Computed values

Within r2SCAN meta-GGA, a neutral Al monovacancy (V_{Al}) in wurtzite AlN (P63mc) (calculated in a cell of 36 atoms) is found to have an average nearest-neighbor outward relaxation at the defect site of 0.186 angstrom and a maximum change in position of a host atom of 0.197 angstrom.
Within DFT (PBE), a neutral vanadium monovacancy (v_{V}) in V4GeS8 (I-4m2) (calculated in a cell of 26 atoms) is found to have an average nearest-neighbor outward relaxation at the defect site of -0.004 angstrom and a maximum change in position of a host atom of 0.123 angstrom.